Pt2NiAgCo8 (P2/m)
functional: DFT-PBEsol
enthalpy of formation: 0.1 eV/atom

AgHg2AlSe4 (I-42m)
functional: DFT-HSE06
remark: doubtful: it includes the strain energy of another functional's geometry
enthalpy of formation: -0.5 eV/atom

YLuCl₂Br₄ (C2)
functional: DFT-r2SCAN
remark: doubtful: it includes the strain energy of another functional's geometry
enthalpy of formation: -2.4 eV/atom

zirconium cobalt germanide Zr₄Co₇Ge₆ (Im-3m)
functional: TM
remark: doubtful: it includes the strain energy of another functional's geometry
enthalpy of formation: -0.7 eV/atom

Cu6In2BiSb (P-6m2)
functional: DFT-r2SCAN
enthalpy of formation: 0.2 eV/atom

magnesium mercury zinc sulfide MgHgZnS₃ (P3m1)
functional: WC
enthalpy of formation: -0.8 eV/atom

Ti4Al2Sn5Ge (Cm)
functional: AM05
remark: doubtful: it includes the strain energy of another functional's geometry
enthalpy of formation: -0.3 eV/atom

hafnium palladium silicide HfPd₃Si₅ (Imm2)
functional: MACE-MPA-0 (machine-learned potential)
enthalpy of formation: -0.3 eV/atom

C₁₀H₈Br₂Cl₂Sb₂Pt (P-1)
functional: rVV10
enthalpy of formation: 0.0 eV/atom

intermetallic Mn₂ReAl₅ (Amm2)
functional: DFT-PBEsol
enthalpy of formation: -0.2 eV/atom

manganese boride Mn₂B₃ (P6₃/mmc)
functional: DFT-HSE06
enthalpy of formation: 0.4 eV/atom

gallium iron tantalum oxide GaFeTa₂O₈ (Cm)
functional: DFT-HSE06
enthalpy of formation: -2.5 eV/atom

Y3RuGa3Ge2 (P-62m)
functional: r2SCAN+SOC
enthalpy of formation: -0.8 eV/atom

UAgP2 (I4/mmm)
functional: PET-OMat-S (machine-learned potential)
enthalpy of formation: -0.5 eV/atom

intermetallic Lu₂Pt₃Pd₃ (Pmmm)
functional: DFT-r2SCAN
enthalpy of formation: -1.0 eV/atom

intermetallic SrMgNi₄Sn₂ (R-3m)
functional: DFT-PBEsol
enthalpy of formation: -0.3 eV/atom

intermetallic SrMgCoGa₂ (P4/mmm), ferromagnetic order
functional: mBEEF
remark: doubtful: it includes the strain energy of another functional's geometry
enthalpy of formation: -0.3 eV/atom

intermetallic BaAg₂ZnPb (Imm2)
functional: r2SCAN+SOC
enthalpy of formation: -0.3 eV/atom

CdGeP2 (P-4m2)
functional: RPA@r2SCAN
enthalpy of formation: -0.1 eV/atom
experiment: CdGeP2 (I-42d): formation enthalpy = -97.2 kJ/mol

Al2GeS (I-42d)
functional: DFT-r2SCAN
enthalpy of formation: -0.5 eV/atom

Cu₂HgSiSeTe₃ (Cc)
functional: DFT-PBEsol
enthalpy of formation: -0.1 eV/atom

HgCd₄S₃Se₂ (Imm2)
functional: MS-PBEl
remark: doubtful: it includes the strain energy of another functional's geometry
enthalpy of formation: -0.5 eV/atom

Ta3Si5C8 (P3m1)
functional: vdW-DF2
remark: doubtful: it includes the strain energy of another functional's geometry
enthalpy of formation: 0.0 eV/atom

ZnGa₂SeTe₃ (C2)
functional: PBEsol+D3(BJ)
remark: doubtful: it includes the strain energy of another functional's geometry
enthalpy of formation: -0.3 eV/atom

thallium iridium bromide Tl₂IrBr₅ (P4/mmm)
functional: DFT-r2SCAN
enthalpy of formation: -0.7 eV/atom

yttrium nickel selenide YNiSe₃ (Pnma)
functional: DFT-PBEsol
enthalpy of formation: -1.0 eV/atom

V₃ReS₆Se₂ (Imm2)
functional: mBEEF
remark: doubtful: it includes the strain energy of another functional's geometry
enthalpy of formation: -0.8 eV/atom

ZrSn₂SSe₅ (P3m1)
functional: r2SCAN+rVV10
enthalpy of formation: -0.9 eV/atom

scandium indium lead chloride ScInPbCl₆ (P312)
functional: DFT-PBEsol
enthalpy of formation: -1.5 eV/atom

niobium oxide NbO₂ (P-6m2)
functional: MACE-MPA-0 (machine-learned potential)
remark: doubtful: it includes the strain energy of another functional's geometry
enthalpy of formation: -2.3 eV/atom
experiment: NbO2 (I41/a): formation enthalpy = -2.8 eV/atom (298 K)

BaLuCuFeO₅ (P4mm)
functional: DFT (LDA)
remark: not the ground state
enthalpy of formation: -2.4 eV/atom

Pd₃Sb₂S₈ (P-3m1)
functional: HSE06+D3(BJ)
enthalpy of formation: -0.3 eV/atom